Computed values

| compound | case | method | remark | adhesion work of the lower PtSi–TiN interface [J m⁻²] |
|---|---|---|---|---|
| the MnP-type PtSi(010) / 7 atomic planes of N-terminated rock-salt TiN(111) / MnP-type PtSi(010) junction | listed from the bottom up, matched at 3:13:3 surface cells, strained by up to 2.8%, each crystal's close-packed rows turned from the last one's by 1° then 1° | RPBE | the same calculation in r2SCAN missed its lab check; an idealized interface; a lower structure may exist | 1.53 |